{"formula": "YCoO3", "sg": "Pnma", "xc": "r2SCAN", "volume per atom [Å3/atom]": 10}
{"formula": "K3P7S19", "sg": "P1", "xc": "r2SCAN", "volume per atom [Å3/atom]": 26}
{"formula": "OsTh", "sg": "Cmcm", "xc": "PBE", "volume per atom [Å3/atom]": 23}
{"formula": "MoBeN₂", "sg": "R3m", "xc": "r2SCAN", "volume per atom [Å3/atom]": 9}